Computed values

Crystal  Space group  System  Functional  Result
AcAl4OsSi2  P4/mmm  Mössbauer hyperfine parameters of 189Os  DFT-r2SCAN  Os quadrupole coupling constant -2.67 mm/s; Os-site Vzz -3.75 ×10²¹ V/m²; quadrupole asymmetry parameter for osmium 0.00
OsSe2  Pa-3  Mössbauer hyperfine parameters of 189Os  DFT-r2SCAN  Os quadrupole coupling constant -7.04 mm/s; Os-site Vzz -9.88 ×10²¹ V/m²; quadrupole asymmetry parameter for osmium 0.00
MnO8Os2  P-1  Mössbauer hyperfine parameters of 189Os  r²SCAN+rVV10  Os quadrupole coupling constant -10.77 mm/s; Os-site Vzz -15.1 ×10²¹ V/m²; quadrupole asymmetry parameter for osmium 0.34
MnSb2Sc6  P-62m  Mössbauer hyperfine parameters of 121Sb  DFT-r2SCAN  Sb quadrupole coupling constant -0.77 mm/s; Sb-site Vzz 1.77 ×10²¹ V/m²
O6OsPb2  P21/c  Mössbauer hyperfine parameters of 189Os  DFT-r2SCAN  Os quadrupole coupling constant 2.66 mm/s; Os-site Vzz 3.74 ×10²¹ V/m²; quadrupole asymmetry parameter for osmium 0.85
Tl2OsCl6  I4/mmm  189Os Mössbauer spectrum  r²SCAN+rVV10  Os quadrupole coupling constant 23.54 mm/s; Os-site Vzz 33.1 ×10²¹ V/m²; quadrupole asymmetry parameter for osmium 0.00
Br4F2OsRb2  C2/m  Mössbauer hyperfine parameters of 189Os  r²SCAN+rVV10  Os quadrupole coupling constant 13.86 mm/s; Os-site Vzz 19.5 ×10²¹ V/m²; quadrupole asymmetry parameter for osmium 0.01
Cl5Cs2FOs  I4mm  Mössbauer hyperfine parameters of 189Os  r²SCAN+rVV10  Os quadrupole coupling constant 21.46 mm/s; Os-site Vzz 30.1 ×10²¹ V/m²; quadrupole asymmetry parameter for osmium 0.00